DFT results

[DFT (r2SCAN)] hexagonal BN, substitutional silicon on the boron site paired with a boron vacancy, at the measured lattice, charge -2 (remark: such values missed their lab check): N 1s binding energy shift relative to defect-free bulk in the initial-state approximation (single atom 0.8 Å from the defect centre) = -2.61 eV, N 1s binding energy shift relative to defect-free bulk in the initial-state approximation (single atom 2.3 Å from the defect centre) = -4.43 eV, N 1s binding energy shift relative to defect-free bulk in the initial-state approximation (single atom 2.4 Å from the defect centre) = -1.73 eV, N 1s binding energy shift relative to defect-free bulk in the initial-state approximation (single atom 2.6 Å from the defect centre) = -1.24 eV, N 1s binding energy shift relative to defect-free bulk in the initial-state approximation (single atom 2.7 Å from the defect centre) = -0.31 eV, initial-state N 1s ΔBE referenced to the defect-free host (1 atom, distance to defect center 2.8 Å, algebraic minimum over 2 nonequivalent sites at that distance) = -1.57 eV
[DFT (r2SCAN)] beta-Si₃N₄, substitutional hafnium on the silicon site paired with substitutional hafnium on the silicon site, charge -2 (remark: such values missed their lab check): N 1s binding energy shift relative to defect-free bulk in the initial-state approximation (single atom 2.9 Å from the defect centre) = -0.44 eV, N 1s binding energy shift relative to defect-free bulk in the initial-state approximation (single atom 3.1 Å from the defect centre) = -1.29 eV, N 1s binding energy shift relative to defect-free bulk in the initial-state approximation (single atom 3.2 Å from the defect centre) = -1.92 eV, N 1s binding energy shift relative to defect-free bulk in the initial-state approximation (single atom 3.3 Å from the defect centre) = -1.57 eV, Si 2p binding energy shift relative to defect-free bulk in the initial-state approximation (single atom 3.6 Å from the defect centre) = -1.14 eV, Si 2p binding energy shift relative to defect-free bulk in the initial-state approximation (single atom 3.8 Å from the defect centre) = -0.91 eV